We ran PBEsol ΔSCF on r2SCAN+rVV10 geometries on a C atom (in C4H12NSi; bonded to 3 H and C; one of 3 alike) of the adsorbed product of the step N-H* + SiH2(NHtBu)2 → N-SiH2(NHtBu)* + tBuNH2 on β-Si3N4(0001) with 6.0 NH2 and 6.0 NH per nm² (coverage 0.67 per nm²) (remark: not checked against measurements; the product may have lower forms) and found that its core-level C 1s binding-energy shift (relative to C bonded to 3 H and C in gaseous SiH2(NHtBu)2) is -0.88 eV.

When an O atom (bonded to 2 Si at 1.77 to 1.79 Å and 1 Al at 1.91 Å; 4.6 Å from the defect's centre; 0.4 Å into the amorphous Al2O3 from the interface) at an O vacancy (charge +2; 0.6 Å into the amorphous Al2O3 from the interface) in a stack of amorphous Al2O3 on amorphous SiO2 is calculated with r2SCAN ΔSCF on HSE06 geometries (remark: atoms' shifts narrowly missed their lab check; one small model of the interface), the core-level O 1s binding-energy shift (relative to the mean line inside the amorphous Al2O3 without the defect) is 3.00 eV.